Calculated properties

| formula | case | method | remark | result |
|---|---|---|---|---|
| CCC(ads) on Mo(111) | - | rev-vdW-DF2 | some starts fell apart, so it may be short-lived | net charge of the adsorbed species by Bader analysis -1.91 e; change in work function due to adsorption of one adsorbate per 1.2 nm² 0.19 eV; ω_max of the adsorbate (harmonic) 1401 cm^-1 |
| aniline adsorbed on aminated monoclinic HfO2(001), with 3.8 bridging NH2 and 3.8 bridging OH per nm² | coverage 0.95 per nm², intact | r²SCAN+rVV10 | the surface is metastable, as it has a lower form | net charge of the adsorbed species by Bader partitioning 0.04 e; ΔE_vac on adsorption -0.33 eV |
| Ir(cyclo[C(CHCH3)CHCHCHCH]) adsorbed on Al/Ir-terminated IrAl(110) | - | rev-vdW-DF2 | - | net charge of the adsorbed species by Bader analysis -0.87 e; change in work function due to adsorption of one adsorbate per 1.02 nm² -1.16 eV; ω_max of the adsorbate (harmonic) 3079 cm^-1 |
| Ru(C2H4)(ads) on Ru(10-15) | - | rev-vdW-DF2 | - | net charge of the adsorbed species by Bader analysis -0.12 e; change in work function due to adsorption of one adsorbate per 1.35 nm² -0.32 eV; ω_max of the adsorbate (harmonic) 3082 cm^-1 |
| CH4 adsorbed on bare hexagonal La2O3(0001) | molecular adsorption, coverage 0.83 nm⁻² | r²SCAN+rVV10 | - | net charge of the adsorbed species by Bader partitioning -0.01 e; ΔE_vac on adsorption -0.08 eV |
| HCO adsorbed on Ir(111) precovered with 13.6 F per nm² | 1.03 nm² cell | rev-vdW-DF2 | - | net charge of the adsorbed species by Bader analysis 0.03 e; work function change upon adsorption, ΔΦ -0.44 eV; ω_max of the adsorbate (harmonic) 2942 cm^-1 |
| HNMe2 adsorbed on Si(111), with one CH3 on each top Si atom | coverage 0.87 per nm², intact | r²SCAN+rVV10 | - | net charge of the adsorbed species by Bader partitioning 0.01 e; ΔE_vac on adsorption -0.33 eV |
| CHCHCHCHCH adsorbed on Si-terminated TaSi2(10-12) | - | rev-vdW-DF2 | - | net charge of the adsorbed species by Bader analysis -2.07 e; change in work function due to adsorption of one adsorbate per 1.53 nm² -0.48 eV; ω_max of the adsorbate (harmonic) 3036 cm^-1 |
| cyclic CH(O)CH2CH2CHCHCH2CH2CH adsorbed on the Rh(111) surface | - | rev-vdW-DF2 | - | net charge of the adsorbed species by Bader analysis -0.53 e; change in work function due to adsorption of one adsorbate per 1.01 nm² -1.23 eV; ω_max of the adsorbate (harmonic) 2971 cm^-1 |
| adsorbed Al(CH3)2ClI on the aluminum-terminated (001) surface of θ-phase CuAl2 precovered by 8.2 chlorine atoms per square nanometer | A = 1.46 nm² | rev-vdW-DF2 | the surface itself rearranges; the layer rearranges into a higher form than its reference, and a lower one may exist | net charge of the adsorbed species by Bader analysis -0.67 e; work function change upon adsorption, ΔΦ -0.16 eV; ω_max of the adsorbate (harmonic) 3022 cm^-1 |
| Si2Cl6 on Si-CH3-terminated α-cristobalite SiO2(101) (4.9 Si-CH3 per nm²) | molecular adsorption, coverage 0.61 nm⁻² | r²SCAN+rVV10 | - | net charge of the adsorbed species by Bader partitioning 0.00 e; ΔE_vac on adsorption 0.03 eV |
| CH3CH2CC adsorbed on the Co/Si-terminated CoSi2(110) surface | - | rev-vdW-DF2 | - | net charge of the adsorbed species by Bader analysis -1.44 e; change in work function due to adsorption of one adsorbate per 1.21 nm² -0.40 eV; ω_max of the adsorbate (harmonic) 3017 cm^-1 |